First-principles data

PBEsol predicts that CeRu2CP in Cmcm has a volume of 15 Å³ per atom.
optB86b-vdW predicts that V6ON5 in I4/mmm (on the lattice of Nb6ON5) has a density of states within about 0.4 eV of the Fermi level of 0.922 states/eV per atom, a spin polarisation near the Fermi level of -2.20 % and a largest spin moment on one atom of 0.391 μB.
PET-OMAD-S (machine-learned potential) predicts that Hg4SSe2Te in C2 has a highest zone-centre vibration of the computed cell of 247.6 cm⁻¹ and an energy relative to the P-4m2 order of -0.848 meV/atom.
LDA gives KSnS2 in R-3m an elastic constant C13 of 33.86 GPa, an elastic constant C33 of 78.10 GPa, an elastic constant C44 of 29.83 GPa, a Poisson's ratio (Hill average) of 0.315, a longitudinal speed of sound in a polycrystal of 4.268 km/s and a transverse speed of sound in a polycrystal of 2.220 km/s.
r2SCAN gives T′-La2CuO4 in I4/mmm (+1.8% shear strain between [001] and [110]) a reflectance at 589 nm of 7.603 %, a refractive index at 589 nm of 1.715, an extinction coefficient at 589 nm of 0.231, a refractive index at 193 nm of 2.390 and an extinction coefficient at 193 nm of 1.000.
r2SCAN predicts that Nb2SeS in Cm (+1% biaxial strain in the (001) plane) has a density of states within about 0.4 eV of the Fermi level of 0.625 states/eV per atom, an energy relative to the unstrained cell of 3.109 meV/atom and a mean in-plane stress, positive in tension of 3.186 GPa.
r2SCAN+rVV10 gives C2H8ZnN2O4Te2 in P2_1/c (at 8 GPa) (remark: doubtful) a hole mass (harmonic mean over directions) of 0.813 m_e.
r2SCAN+D3(BJ) predicts that SnMo3SSe7 in Pm has a density of states within about 0.4 eV of the Fermi level of 0.233 states/eV per atom.
TM gives V2In in Cmcm (remark: doubtful: the cell isn't fully relaxed) a density of states within about 0.2 eV of the Fermi level of 0.945 states/eV per atom.
DSH gives Pb4Cd2O4BrCl3 in P1 a theoretical band gap of 4.0 eV.
HSE06+D3(BJ) gives TaTi2S2Se4 in Cm (-1.5% biaxial strain in the (001) plane) a density of states within about 0.2 eV of the Fermi level of 0.316 states/eV per atom.
r2SCAN+D3(BJ) gives MgIn2ZnSn2 in Ibam a formation energy of 0.0 eV per atom.
DD-RSH-CAM gives Mg2GeO4 in Fd-3m (at 2.5 GPa) a theoretical band gap of 7.4 eV. When Mg2GeO4 (spinel, Fd-3m) is measured, the optical gap is 5.1 eV (film, spectroscopic ellipsometry).
r2SCAN+rVV10 predicts that W5CoRu5Pt in Imm2 (on the lattice of Nb5CoRu5Pt) has a net magnetic moment of 0.2 μB per atom.
PBEsol+DMFT gives In2Ga2ZnCuO8 in Pm (+2% uniaxial strain along [010], other dimensions held) a theoretical band gap of 2.4 eV.
r2SCAN gives Ti2Zr2O in P4/mmm (on the lattice of Hf2Zr2O) a mean distance to the nearest neighbour of 2.433 Å and a mean distance from the Ti site to its first shell of neighbours of 3.055 Å.
HSE06@PBE gives NaLiB2C2 in P-6m2 (+1% uniaxial strain along [0001]) a theoretical band gap of 1.8 eV.
HSE06 gives W3MoO12 in I4mm a theoretical band gap of 1.5 eV.
vdW-DF predicts that MnPtCu2 in P4/mmm (at 7.5 GPa) has a density of states within about 0.2 eV of the Fermi level of 0.342 states/eV per atom, a mean Fermi velocity of 5.018 10⁵ m/s, a spin polarisation near the Fermi level of -39.08 % and a largest spin moment on one atom of 3.908 μB.
HSE06+D3 predicts that C5FeO5 in C2/c (at 2 GPa) has a theoretical band gap of 4.8 eV.
MACE-MPA-0 (machine-learned potential) predicts that Y2TiMoCSi2 in Cm (Cm order with 100% unlike pairs) has a volume of 18 Å³ per atom.
AK13 gives akimotoite (MgSiO3) (-4.5% uniaxial strain along [1-100]) a theoretical band gap of 8.2 eV. Experiment gives unstrained MgSiO3 (enstatite, Pbca) a band gap of 8.8 eV (300 K, normal-incidence specular reflectance).
MS2 gives NiAs-type ScTe in P6_3/mmc (remark: doubtful) a mean Fermi velocity of 3.124 10⁵ m/s.
PBEsol+SOC predicts that ZrNbC2 in P-6m2 (at 5 GPa) has a theoretical band gap of 0.0 eV.